First-principles data

PBEsol predicts that La-substituted polar orthorhombic HfO2 with La on 6.25% of cation sites and 1.56% of the O sites vacant to compensate it (Hf30La2O63 SQS (one configuration), (001) film strained biaxially by -3%, collective polarization reversal, o-t-o path) (remark: not checked against measurements; the tetragonal structure is distorted) has an energy barrier for polarization reversal of 73.5 meV per formula unit, an energy of the polarization-reversed state with respect to the starting state, for a fixed dopant arrangement of 50.8 meV per formula unit and a c-axis spontaneous polarization, half the polarization change on switching of 56.2 μC/cm2. ωB97X-D3(BJ) predicts that the gas-phase protolysis MoCl4 + CH3SH → Mo(CH3S)Cl3 + HCl has a length of the first reactant's molybdenum–chlorine bond undergoing reaction of 2.22 Å, a BO_Mayer(Mo–Cl) of the reacting bond in reactant 1 of 1.12, a Hirshfeld charge of Mo in the first reactant of 0.61 e, a length of the reacting H–S bond in the second reactant of 1.34 Å and a Mayer bond order of the reacting H-S bond in the second reactant of 0.98. PBEsol gives an atomic P adsorbate on the (100)-oriented surface of copper (Cu) (Fm-3m) (P bound to 4 terrace Cu midway between steps, P–P spacing 7.6 Å parallel to the steps, which run along [011] between 11.4 Å terraces on non-reconstructed vicinal (9 -1 1)) a vertical distance above the unrelaxed terrace plane of 1.29 Å and a shortest phosphorus-copper distance of 2.23 Å. PBEsol ΔSCF on r2SCAN+rVV10 geometries gives an O atom (bonded to C; one of 3 alike) of intact adsorbed Cr(CO)6 on clean Mo(110) (adsorbed at a surface density of 0.89 × 10¹⁴ per cm²) (remark: its lab check passed, but had no case like this; a charge-transfer final state, so the main line may lie higher) an EB(O 1s) (EF = 0, calibrated to one experimental line) of 532.77 eV. PBE0-D3(BJ)//ωB97X-D3(BJ) predicts that the product complex of the gas-phase ligand exchange MoO2Br2 + GeH4 → MoH(O)2Br + GeH3Br (singlet) (remark: not checked against measurements) has a relative enthalpy at 298 K (vs. separated reactants) of 44.1 kJ mol⁻¹. r2SCAN+rVV10 predicts that the reaction W-O + HCl → W-Cl + H-O of one molecule with one W-O bond in vitreous WO3 (typical W–O site, d = 1.69 Å, attacked W coordinated by 5 O, leaving O coordinated by 1 W) (remark: not checked against measurements; a learned potential made the glass; its cells are open ones, with large voids; the search is unsure in glasses with a metal) has a pre-reactive complex energy relative to the separated reactants (free molecule and empty glass) of 0.03 eV. r2SCAN predicts that Y interstitial in amorphous SiBCN with an H content of 8% (for q = +1, averaged over cells with only the lowest-energy site of each counted) (remark: this method missed its lab check; the glass is a bond-switching model; the guest binds to a flaw of the glass in some cells) has a d_min(Y–X), X = any neighbouring atom of 2.26 Å. r2SCAN on HSE06 geometries predicts that a Mn_Ga-O_N pair in gallium nitride (GaN) (charge 0, spin 5/2, about Cs symmetry, nucleus: Ga with 4 N at 1.91 to 1.96 Å, 3.16 Å from the atom with the most spin, mean of 2 alike) (remark: the isotropic part lacks core polarization; in a test radical the isotropic part was over 25% off the all-electron value) has an A_iso(⁶⁹Ga) of 8.86 MHz and a Ga-69 dipolar hyperfine constant A_dip (A∥ = A_iso + 2A_dip) of 0.61 MHz. RPBE on rescaled r2SCAN geometries gives a Cl_i center in AlCTi2 (P63/mmc) (HCl and H2 partial pressures of 1 bar each, compound formation neglected) (remark: not checked against measurements) a base-10 logarithm of the solid solubility of chlorine at 100 °C in atoms per matrix atom of -34.0, a base-10 logarithm of the solid solubility of chlorine at 400 °C in atoms per matrix atom of -21.3 and a base-10 logarithm of the solid solubility of chlorine at 800 °C in atoms per matrix atom of -15.4. r2SCAN+rVV10//rev-vdW-DF2 predicts that AlCl2I* → AlClI* + Cl* on the Al-terminated Ni2Al3(10-11) surface (remark: the same calculation in rev-vdW-DF2 missed its lab check) has an activation barrier relative to the adsorbed reactant of 0.47 eV and an ETS − E(gas-phase reactant) of -2.34 eV. r2SCAN on r2SCAN+rVV10 geometries gives the reaction Si-N + HBr → Si-Br + H-N of one molecule with one Si-N bond in amorphous Si4O5N2 (at one 1.73 Å bond picked as typical, with the attacked Si bonded to 2 O and 2 N, and the leaving N to 3 Si at angles of 123° and 125° to the bond) (remark: barely checked against measurements; a learned potential made the glass; probably about 0.2 eV too low, to judge by coupled cluster on molecules; the attacked bond doesn't fully break) a reaction barrier measured from the free molecule and the empty glass of 1.84 eV and an activation barrier ΔE‡ referenced to the molecule's most stable precursor state at the bond of 0.58 eV. r2SCAN gives magnesium-doped InAlP2 (P-4m2) with [Mg_Al] = 1.4×10²¹ cm⁻³ (12.5% of that sublattice) (ordered alloy supercell, periodic charge-neutral doping, pristine r2SCAN lattice constants, SOC not included) (remark: not checked against measurements) an EF depth below EV (undoped host in the RBA, same hole density p) of 0.297 eV and a rigid-band DOS at EF of the host at the same p-type carrier concentration of 9.4e+21 per eV per cm³. HSE06 predicts that interstitial oxygen near the interface between amorphous HfO2 and the underlying amorphous InGaZnO4 (depth 1.1 Å in a-InGaZnO4 from interface 1, q = +2: 1 Hf, 1 O and 1 Zn neighbours, q = -2: 2 In and 1 Zn neighbours) (remark: one site in one model; includes a wider rearrangement of the stack; the defect moves or rebonds away from this site; not converged with the cell's size; this method missed its lab check) has an effective correlation energy U for defect charge q = +1 of -0.26 eV, an effective correlation energy U for defect charge q = 0 of -0.01 eV and an effective correlation energy U for defect charge q = -1 of 0.62 eV. BEEF-vdW + harmonic transition-state theory on rescaled rev-vdW-DF2 geometries and vibrations gives outward diffusion of B at the stepped Ru(10-15) surface (1.0 B atoms/nm², from its most stable site up to 2.15 Å deep to that on the surface) (remark: not checked against measurements; the highest saddle may be that of a move along the surface; the saddle leads to a state with a displaced host atom) a log10 k (k in s⁻¹) at 200 °C of 4.3, a log10 k (k in s⁻¹) at 300 °C of 5.9 and a log10 k (k in s⁻¹) at 400 °C of 7.0. r2SCAN+rVV10 predicts that the reaction La-O + CH3OH → La-OCH3 + H-O of one molecule with one La-O bond in vitreous LaAlO3 (reaction at one typical 2.33 Å bond, where the attacked La has 7 O ligands and the departing O binds 1 Al and 2 La at 98° and 131° to that bond) (remark: barely checked against measurements; a learned potential made the glass; other bonds change too; probably about 0.2 eV too low, to judge by coupled cluster on molecules; the search is unsure in glasses with a metal; the attacked bond doesn't fully break; includes a lasting rearrangement of the glass; a higher saddle may lie on the way) has a reaction barrier measured from the free molecule and the empty glass of 1.81 eV. r2SCAN+rVV10 gives the removal of one surface atom as GaBr(g) on Br-covered GaAs(110) at a coverage of 5.9 Br atoms/nm², starting from the clean surface (1.35 nm² surface cell) (remark: not checked against measurements; a rebuilt layer, which a real surface needn't reach; an upper bound) a removal energy at the easiest site found, with any ligands taken from the surface of 2.65 eV. r2SCAN+rVV10//rev-vdW-DF2 predicts that the surface reaction Zn(C2H5)2(ads) + WCl6(ads) → Zn(C2H5)2Cl(ads) + WCl5(ads) on W(110) (remark: this method puts whole depositions too far uphill; a bond is so stretched that an adsorbate may be little more than its pieces) has an energy of reaction with all species adsorbed separately of -2.17 eV. HSE06 gives a Si dangling bond (backed by three O) with added H near the interface of SiO2 on Si(001) under 1.5% biaxial compression (d_int = 3.3 Å (in a-SiO2, from interface #2)) (remark: one site in one model; shallow levels aren't counted; a lower structure may be missing) a thermodynamically stable charge state across the entire band gap of Si of 0.00 e. HSE06 on r2SCAN geometries predicts that an O atom (bonded to 3 In; 3.56 Å from the defect) at an O vacancy (charge +2; the missing O was bonded to 1 In, 2 Ga and 1 Zn; nearest metals Zn at 2.4 Å, Ga at 2.5 Å, In at 2.8 Å, Ga at 2.9 Å and Ga at 3.5 Å) in amorphous mixed oxide of indium, gallium and zinc in the atomic proportions 3:2:1 (remark: such values missed their lab check; a learned potential made the glass; the sign means little, as η is near 1) has an electric quadrupole coupling constant C_Q of the O-17 nucleus of 5.94 MHz. HSE06 on r2SCAN geometries gives an O atom (bonded to 2 Ga and 2 Zn; 3.80 Å from the defect) at interstitial H (charge +1; as a hydroxyl; nearest metals Zn at 2.3 Å, Ga at 2.5 Å, Ga at 2.6 Å, Zn at 2.7 Å and Ga at 3.1 Å) in amorphous mixed oxide of indium, gallium and zinc in the atomic proportions 1:3:6 (remark: such values missed their lab check; a learned potential made the glass) an electric quadrupole coupling constant C_Q of the O-17 nucleus of -2.35 MHz. PBEsol on r2SCAN geometries gives Ag on Nb's site in amorphous Ni60Nb40 (mean over sites) (remark: not checked against measurements; a learned potential made the glass; only 2 sites gave a value) a site-substitution energy against elemental bulk Ag and Nb of 0.80 eV. r2SCAN+rVV10//rev-vdW-DF2 gives an adlayer of atomic N on Al/Cu-terminated η2-CuAl(001) (axes b < c < a) (1.23 nm² cell) (remark: not checked against measurements; the surface itself rearranges; lies above a mixture of thinner and denser layers in rev-vdW-DF2) an average formation energy per adsorbate at a coverage of 2.4 nm⁻², relative to gas-phase N2 of -0.68 eV, an average formation energy per adsorbate at a coverage of 4.1 nm⁻², relative to gas-phase N2 of -0.73 eV and an average formation energy per adsorbate at a coverage of 6.5 nm⁻², relative to gas-phase N2 of -0.84 eV. PBEsol predicts that a 4-atom Bi nanocluster on the hydroxylated α-Al2O3(0001) surface carrying 15.3 bridging OH per nm² (lowest-lying isomer found, unreacted with the support) (remark: the same calculation in r2SCAN+rVV10 missed its lab check) has a cluster binding energy per atom vs. separated adatoms on the surface (positive = bound) of 2.04 eV, a detachment energy of one atom to an isolated adatom of 3.28 eV, an E_bind per atom, free-atom reference (positive = stable) of 2.49 eV and an energy to split into supported clusters of 2 and 2 atoms of 2.99 eV. PBEsol on r2SCAN+rVV10 geometries gives a c-HfO2 (100) slab in vacuum (Fm-3m, 6 cation layers) (2 H2O adsorbed on each surface per 25 Å² cell) (remark: not checked against measurements; the film left that phase as it relaxed, and what it became depends on the search; sensitive to the arrangement of H) a magnitude of the vacuum-level step across the film of 1.17 eV.